rhombohedral PdPt2Sr4 (space group R-3m, No. 166) | r²SCAN+SOC | mean atomic volume 28.3 Å³/atom
tetragonal BeGeMgP4Pb (space group I-4, No. 82) | GGA-PBEsol | mean atomic volume 21.2 Å³/atom
monoclinic Co2Mn3 (space group C2/m, No. 12) | PET-OMat-S (machine-learned potential) | mean atomic volume 11.1 Å³/atom
monoclinic Pb6SSe4Sn2Te3 (space group Cm, No. 8) | GGA-PBEsol | mean atomic volume 29.3 Å³/atom
tetragonal Ir4NiY5 (space group P4/mmm, No. 123) | SevenNet-l3i5 (machine-learned potential) | mean atomic volume 20.2 Å³/atom
H2InCl5 (space group P1) | MACE-MPA-0+D3(BJ) (machine-learned potential) | mean atomic volume 26.1 Å³/atom
monoclinic Mo2N4VZr (space group P2/m, No. 10) | r²SCAN | mean atomic volume 10.2 Å³/atom
AlIn2B3P3Sb3 (space group P31m) | PBEsol+D3(BJ) | mean atomic volume 20.0 Å³/atom